According to r²SCAN on r²SCAN+rVV10 geometries, an unsupported 6-cation-layer HfO2 (101) slab cleaved from the tetragonal P42/nmc phase (indexed on a 3.6 × 3.6 × 5.2 Å cell, 1×2 cell, bare, doped with 2 Y for Hf and 1 O vacancy per 89 Å² cell, dopants in the outermost cation layer) (remark: the same calculation in r2SCAN+rVV10 missed its lab check; the doped film is only metastable; the doped film is only metastable with the dopants in the middle) has an energy change on moving Y from the middle of the film to this layer (negative if favorable) of -0.846 eV per Y.

According to PBEsol on r²SCAN+rVV10 geometries, a free-standing (0001) film of 7 cation layers cut from α (corundum, R-3c) Al2O3 (indexed on a 4.8 × 4.8 × 13.0 Å cell, 2×2 cell, bare, doped with 1 Y for Al per 78 Å² cell, dopants in the outermost cation layer) (remark: the same calculation in r2SCAN+rVV10 missed its lab check) has an energy change on moving Y from the middle of the film to this layer (negative if favorable) of -2.032 eV per Y.

At the LDA on r²SCAN+rVV10 geometries level, an unsupported 6-cation-layer ZrO2 (101) slab cleaved from the tetragonal P42/nmc phase (hkl for a 3.6 × 3.6 × 5.2 Å cell, adsorbate-free, 2 Zr → Y substitution + 1 O vacancy per 45 Å² cell, Y in cation layer 2 (surface = 1)) (remark: the same calculation in r2SCAN+rVV10 missed its lab check; the doped film is only metastable with the dopants in the middle) shows an energy change on moving Y from the middle of the film to this layer (negative if favorable) of -0.405 eV per Y.